RhInGa (76.7% Ga) (Pm-3m, #221), substitutionally disordered alloy | r²SCAN | average first-neighbour Rh–In interatomic distance: 2.71 Å | average first-neighbour Rh–Ga interatomic distance: 2.63 Å
orthorhombic cordierite Mg2Al4Si5O18, vacancy on the Mg sublattice | r2SCAN with HSE06 band edges (remark: further charges may be stable) | (-1/-2) level relative to the valence band maximum: 3.08 eV | (-1/-2) level's depth below the conduction band minimum: 3.65 eV